Simulation summary

At the r2SCAN-D4/SMD//B3LYP-D4 level, the aqueous cleavage of the Si-O bond of Si(OH)3-OC(O)CH3 (a cluster model of deposited SiO2) by F⁻ (3 further explicit waters, etchant at 1 mol/L, associative path) (remark: this method missed its lab check; the change with temperature is unreliable) shows a log10 of the Eyring rate constant per bond (s⁻¹) at 80 °C and 1 M etchant of 7.9.
At the RPBE on rescaled r2SCAN geometries level, one helium atom introduced into the amorphous Ti35Si22N43 structure (mean over cells, most stable site half filled in equilibrium with ideal He gas) (remark: not checked against measurements; the glass itself settled at a site, which makes this unsure; a most stable site has a host atom moved to another place, and a lower one may have been missed; leaves out a cell whose lowest site has an imaginary mode; a learned potential made the glass) shows a log10 gas pressure (bar, 25 °C) of 18.1, a log10 gas pressure (bar, 100 °C) of 15.6 and a log10 gas pressure (bar, 400 °C) of 11.2.
According to RPBE//r2SCAN+rVV10, the reaction Fe* + 3 HCOOH(g) → Fe vacancy holding 3 H + Fe(HCOO)3(g) at a top Fe atom (originally bonded to 5 O) on bare α-Fe2O3(01-12) (1.35 nm² cell) (remark: r2SCAN+rVV10 missed its lab check on which materials etch; the last uptake includes an O atom's return to its site) has a ΔE_overall per atom removed of -0.05 eV.
At the ωB97X-D3(BJ) level, gaseous Sn(C2H5)3(CH3) shows a dipole moment of 0.09 D.
At the DFT-HSE06 level, tin-site tantalum adjacent to tin-site zinc (Ta_Sn–Zn_Sn) in cassiterite (SnO2) (charge 0, spin 1/2, about Cs symmetry, nucleus: Zn with 5 O at 2.01 to 2.27 Å, part of the defect, 2.27 Å from the atom with the most spin) shows a CQ(⁶⁷Zn) of 18.9 MHz, a ηQ of 0.50, a net spin within the atom's Voronoi cell of -0.004 electrons, an atomic s spin population ρs (PAW sphere) of -0.001 electrons and a PAW-sphere p spin population of the atom of -0.002 electrons.
At the transition-state theory on HSE06-D3(BJ)//r2SCAN+rVV10 level, the reaction F* + H* → HF(g) (recombinative desorption) at two neighbouring top atoms (Ge-F and Ge-H) on Si(111) with H termination away from the reaction site (1.15 nm² cell) (remark: r2SCAN+rVV10 missed its lab check on barriers; a state with two lone dangling bonds may have a lower, spin-polarized form; the products lie above the transition state) shows a base-10 logarithm of the barrier-crossing rate constant in s⁻¹ at 400 °C of -0.7, a base-10 logarithm of the barrier-crossing rate constant in s⁻¹ at 600 °C of 2.5, a base-10 logarithm of the barrier-crossing rate constant in s⁻¹ at 800 °C of 4.5 and a base-10 logarithm of the barrier-crossing rate constant in s⁻¹ at 1000 °C of 5.8.
At the PBEsol ΔSCF on r2SCAN+rVV10 geometries level, a surface Al atom (bonded to 3 O, and to Cl of the adsorbate; 0.3 Å above the adsorbate-free surface's top heavy atom) beside intact adsorbed SiH3Cl on bare α-Al2O3(0001) (coverage 0.73 per nm²) (remark: its lab check passed, but had no case like this; partly dissociated, with a bond stretched by over 18%; at best metastable, as a reacted form is lower; a bond of the surface opens) shows an Al 2p3/2 relative binding energy (substrate line set to zero) of -0.19 eV.
According to r2SCAN + harmonic transition-state theory, Ge dangling-bond defect of the Ge_2O≡Ge type near the interface of Al2O3 on Ge(001) (0.9 Å into the Ge from interface 1, the upper (001) face of Ge against Al2O3, total charge 0, reaction: Ge• + HF → Ge-F + H) (remark: one path at one site in one model; the released atom ends up bonded, not free; the products have a lower arrangement; only H's modes are counted; no tunnelling; not checked against measurements) has a factor by which the reverse reaction is faster with hydrogen than with deuterium at 125 °C of 2.6 and a factor by which the reverse reaction is faster with hydrogen than with deuterium at 400 °C of 1.9.